## Ti₄Ta₃VMn₂ in Amm2, no. 38
GGA-PBEsol results
remark: doubtful: the cell and its end members may not have kept one structure
alloy formation enthalpy from the I4/mmm parent compounds Ti₂V₂Mn and Ti₂Ta₂Mn: 31.02 meV/atom